Within DFT-r2SCAN, silver-site gadolinium (Gd(Ag)) in L12 InAg3 (1-in-24 replacement) is found to have a mean density of states in a window of roughly ±0.4 eV centred on E_F of 0.319 states/eV per atom, a near-E_F spin polarization of -2.45 %, a total spin magnetic moment of the cell of 7.404 μB and a maximum local spin moment of 7.241 μB. Within GFN1-xTB (tight binding), neutral antisite tungsten on the niobium sublattice (W(Nb)) (site 3 of 3) in a sheet of WNb3Se8 (periodic cell with 36 atoms) is found to have a mean density of states in a window of roughly ±0.4 eV centred on E_F of 0.835 states/eV per atom. Within DFT-PBEsol, silicon-site indium (In(Si)) (next to 1 Ge, 4 Si and 5 W) in W3GeSi5 [Fmm2, #42] (1-in-15 replacement) is found to have a mean density of states in a window of roughly ±0.4 eV centred on E_F of 0.211 states/eV per atom. Copper-site beryllium (Be(Cu)) in Al2CuO4 spinel (1-in-4 replacement) was studied in DFT-PBEsol, where its mean density of states in a window of roughly ±0.4 eV centred on E_F equals 0.363 states/eV per atom, its near-E_F spin polarization equals -75.22 %, its total spin magnetic moment of the cell equals 3 μB and its maximum local spin moment equals 0.656 μB. Within HSEsol, Ta3Zr2Ge4 [P2_1/c, #14] is found to have a mean density of states in a window of roughly ±0.4 eV centred on E_F of 0.294 states/eV per atom. Within DFT-HSE06, Ag substituting for Ge in Fe3Ge [Pm-3m] (25% Ag) is found to have a mean density of states in a window of roughly ±0.4 eV centred on E_F of 0.546 states/eV per atom, a near-E_F spin polarization of -51.44 %, a total spin magnetic moment of the cell of 34.49 μB and a maximum local spin moment of 3.050 μB. A neutral vacant bismuth site (Va(Bi)) in BiPd5Se [P4/mmm, #123] (periodic cell with 28 atoms) was studied in DFT-PBEsol (remark: doubtful: the average over energy may be far from the value at the Fermi level itself, and can even change the other way), where its mean density of states in a window of roughly ±0.4 eV centred on E_F equals 0.585 states/eV per atom. Within OFR2, Pt8Ba4As3P [C222, #21] is found to have a mean density of states in a window of roughly ±0.4 eV centred on E_F of 0.388 states/eV per atom and a ΔE_mix vs. I41/amd BaPt2P and I41/amd BaPt2As of -3.756 meV per atom. Al2Mg6Sr [P4/mmm, #123] was studied in r2SCAN+rVV10, where its mean density of states in a window of roughly ±0.4 eV centred on E_F equals 0.415 states/eV per atom. CaSrF2 [R-3m, #166] was studied in vdW-DF-cx (remark: doubtful: the average over energy may be far from the value at the Fermi level itself, and can even change the other way), where its mean density of states in a window of roughly ±0.4 eV centred on E_F equals 0.323 states/eV per atom. Within r2SCAN+D3(BJ), IrGe4 [P3121] is found to have a mean density of states in a window of roughly ±0.4 eV centred on E_F of 0.213 states/eV per atom. Ti3Ta2C4 [C2/m] was studied in DFT (LDA), where its mean density of states in a window of roughly ±0.4 eV centred on E_F equals 0.339 states/eV per atom. Osmium-site molybdenum (Mo(Os)) in Os2GdSi2 [I4/mmm, #139] (1-in-10 replacement) was studied in PBEsol+U+SOC, where its mean density of states in a window of roughly ±0.4 eV centred on E_F equals 0.609 states/eV per atom, its total spin magnetic moment of the cell equals 35.53 μB, its maximum local spin moment equals 6.871 μB and its maximum absolute m_orb over all atomic sites equals 0.005 μB. Within DFT-PBEsol, ruthenium-site gold (Au(Ru)) (site 4 of 4) in CuCo9Ru4 [P3m1, #156] (x_Au = 25%) is found to have a mean density of states in a window of roughly ±0.4 eV centred on E_F of 1.119 states/eV per atom, a near-E_F spin polarization of -26.69 %, a total spin magnetic moment of the cell of 12.05 μB and a maximum local spin moment of 1.741 μB. Arsenic-site tin (Sn(As)) in Ni2Sr2As2N [C2/m, #12] (1-in-8 replacement) was studied in rev-vdW-DF2, where its mean density of states in a window of roughly ±0.4 eV centred on E_F equals 0.602 states/eV per atom. Pb substituting for Al (next to 11 Al, 2 Cu, 1 Ir and 1 Ru) in RuIrCu2Al8 [C222] (1 in 24) was studied in optPBE-vdW, where its mean density of states in a window of roughly ±0.4 eV centred on E_F equals 0.391 states/eV per atom.